When a pair made of Si-site vanadium and C-site Cl in 4H-SiC [P6₃mc] (4H polytype, charge 0, spin 1, on the quasi-cubic site of C and the quasi-cubic site of Si, about Cs symmetry, nucleus: Cl with 2 Si at 2.23 to 2.24 Å and 1 V at 2.35 Å, part of the defect, 2.35 Å from the atom with the most spin) is calculated with HSE06, the eQV_zz/h for ³⁵Cl is 20.6 MHz, the asymmetry of the EFG tensor is 0.55, the local spin population from Voronoi analysis is 0.030 electrons, the integrated s spin density inside the atomic PAW sphere is -0.001 electrons, the Np↑ − Np↓ in the atom's PAW sphere is -0.011 electrons and the d-projected spin magnetization within the atom's PAW sphere is 0.012 electrons.
When BaF₂ [Fm3̄m] (fluorite-type structure, in shear on (001) along [110], other stresses relaxed) is calculated with r2SCAN (remark: past the first instability in r2SCAN), the true (Cauchy) shear stress when sheared by 24.5% is 4.95 GPa, the true (Cauchy) shear stress when sheared by 28% is 5.08 GPa and the true (Cauchy) shear stress when sheared by 31.5% is 4.95 GPa.
When Sc on Hf's site next to a vacancy of O in monoclinic HfO2 [P21/c] (on the O site with 4 Hf neighbours at a mean 2.20 Å, net spin 0 μB at charge -1 and 1 μB at charge -2) is calculated with HSE06 (remark: the pair isn't bound at some charges; the host also self-traps holes; such values missed their lab check), the 0 K emission peak width (FWHM) for capture of a VBM hole by the -2 charge state is 0.46 eV.
We ran HSE06 on As substituting for Al near the interface of Al₂O₃ with the cation-terminated In₀.₅Ga₀.₅As(001) surface (3.2 Å into the amorphous Al2O3 from interface 1, the upper cation-terminated (001) face of In0.5Ga0.5As against Al2O3, at a site bonded to 4 O) (remark: one site in one model; one charge is only metastable; not converged with the cell's size; this method missed its lab check) and found that its Et − Ev (+2/0), In₀.₅Ga₀.₅As is -0.08 eV, its distance below the In₀.₅Ga₀.₅As CBM of the Fermi level at which charge states +2 and 0 have equal formation energy is 0.60 eV, its trap energy ET − EV for the +2/0 transition, with respect to the a-Al₂O₃ valence band is 2.14 eV, its conduction band minimum of amorphous Al₂O₃ minus the (+2/0) charge transition level is 3.30 eV, its Et − Ev (+1/0), In₀.₅Ga₀.₅As is -1.17 eV and its distance below the In₀.₅Ga₀.₅As CBM of the Fermi level at which charge states +1 and 0 have equal formation energy is 1.69 eV.
We ran LAK on r²SCAN geometries on an O atom (bonded to 3 In; to 4 In without the defect; 3.32 Å from the defect) at interstitial H (charge -1; as a hydroxyl; nearest metals In at 2.5 Å, In at 2.5 Å, In at 2.8 Å, In at 3.0 Å and In at 3.3 Å) in a-In-Ga-O (cation ratio In:Ga = 3:1) (remark: such values missed their lab check; a learned potential made the glass; it may ionize in a larger cell; metals trap two of the electrons, and in HSE06 such forms are almost never as stable as charge +1; includes a lasting rearrangement of the glass; the sign means little, as η is near 1) and found that its C_Q(¹⁷O) is -2.58 MHz.
When the ligand transfer F* + AlCl(CH3)2 → CH3* + AlFCl(CH3), which hands CH3 to a top Zn atom (originally bonded to 5 F; already with 1 CH3 in place of as many F) on ZnF2(110) (1.65 nm² cell) is calculated with r²SCAN+rVV10 (remark: other bonds change too; the ligand ends on another atom), the carbon-zinc distance in the product between the atoms that were meant to bond is 3.24 Å.
We ran LAK on r²SCAN geometries on an O atom (bonded to 2 In, 1 Ga and 1 Zn; 2.73 Å from the defect) at an O vacancy with one H 3.1 Å away (charge -1; as H on metal; the missing O was bonded to 1 In, 2 Ga and 1 Zn; the metals nearest to the vacant site are Zn at 1.6 Å, In at 2.0 Å, Ga at 2.3 Å, In at 3.2 Å and Ga at 3.4 Å) in low-density a-InGaZnO₄ (ρ = 5.24 g/cm³) (remark: such values missed their lab check; a learned potential made the glass; it may ionize in a larger cell; metals trap two of the electrons, and in HSE06 such forms are almost never as stable as charge +1) and found that its C_Q(¹⁷O) is 2.56 MHz.
We ran r²SCAN on HSE06 geometries on a Pd_Al center in wurtzite AlN (charge -2, spin 1/2, about Cs symmetry, nucleus: Al with 4 N at 1.89 Å, 5.04 Å from the atom with the most spin) and found that its aluminum-27 nuclear quadrupole coupling eQV_zz/h is 0.19 MHz and its local spin population from Voronoi analysis is 0.005 electrons.
We ran rev-vdW-DF2 on decomposition of adsorbed Mo(PF₃)₆ to adsorbed Mo(PF₃)₅ and adsorbed PF₃ on Mo(110) with 4.6 preadsorbed H atoms per nm² (1.75 nm² cell) (remark: this method missed its lab check on clean surfaces' barriers; a ligand is bound by another atom than usual; only an estimate, as no saddle converged) and found that its activation barrier relative to the adsorbed reactant is 0.25 eV.
When an O atom (bonded to 1 In and 3 Zn; 3.00 Å from the defect) at an O vacancy (charge +2; the missing O was bonded to 1 In and 3 Zn; nearest metals Zn at 2.2 Å, In at 2.3 Å, Zn at 2.3 Å, Zn at 2.5 Å and Zn at 3.3 Å) in a-In-Zn-O (cation ratio In:Zn = 1:5) is calculated with LAK on r²SCAN geometries (remark: such values missed their lab check; a learned potential made the glass), the C_Q(¹⁷O) is -2.04 MHz.
When the reaction Cu(P(CH3)3)Cp(g) + 23/2 O3(g) → Cu(s) + P(CH3)3(g) + 4 CO2(g) + CO(g) + 23/2 O2(g) + 5/2 H2O(g) is calculated with optB88-vdW//rev-vdW-DF2 (remark: this method missed its lab check, putting depositions too far uphill), the electronic energy of reaction is -39.35 eV, the reaction free energy at 200 °C with each gas at 1 bar is -44.35 eV, the reaction free energy at 300 °C with each gas at 1 bar is -45.42 eV and the reaction free energy at 400 °C with each gas at 1 bar is -46.46 eV.
We ran r²SCAN+rVV10 on the reaction O-W(NtBu)2(NMe2)* + H2O2 → O-W(NtBu)2(OOH)* + HNMe2 (co-reactant's ligand exchange; following O-H* + W(NtBu)2(NMe2)2 → O-W(NtBu)2(NMe2)* + HNMe2; the grafted W is bonded to one O of the surface) on low-cristobalite SiO₂(101) carrying 4.9 single (Q³) SiOH groups per 100 Å² (1.63 nm² cell) (remark: this method missed its lab check on barriers) and found that its activation energy from the adsorbed state is 0.46 eV, its energy of the activated complex with the isolated reactants taken as zero is -0.34 eV, its ΔE‡_rev (adsorbed products → TS) is 0.76 eV and its overall barrier height including desorption, max(Ej − Ei) over all states i and later states j is 1.01 eV.
We ran HSE06 on r²SCAN geometries on an extra Fe atom in fluorosilicate glass (SiOF) with 7% F (Fermi level at mid-gap) (remark: not checked against measurements; the glass is a bond-switching model) and found that its equilibrium charge state is 1 e.
When the reaction Al(CH3)2* + F* → Al vacancy + AlF(CH3)2(g) at a top Al atom (originally bonded to 6 F) on α-AlF₃(011̄2) at the hexacoordinated surface site (1.92 nm² cell) is calculated with ωB97M-V//r²SCAN+rVV10 (remark: not checked against measurements), the energy to desorb the etch product is 4.03 eV.
When the reaction Al(CH3)3* → Al(CH3)2* + CH3* on Al-terminated RuAl(100) precovered with 6.5 CH3 per nm² (1.07 nm² cell) is calculated with harmonic transition-state theory on rev-vdW-DF2 (remark: this method missed its lab check on clean surfaces' barriers; the layer rearranges into a higher form than its reference, and a lower one may exist; an adsorbed state may be short-lived; only an estimate, as no saddle converged), the base-10 logarithm of the per-site reverse rate constant in s⁻¹ at 300 °C and unit coverages is 6.0.
When a nearest-neighbor Zn_In–N_O pair in bixbyite In₂O₃ (charge +2, spin 1, on the In site with 6 O at a mean 2.19 Å, about C1 symmetry, nucleus: O with 4 In at 2.15 to 2.24 Å, 2.98 Å from the atom with the most spin) is calculated with HSE06, the Np↑ − Np↓ in the atom's PAW sphere is 0.020 electrons.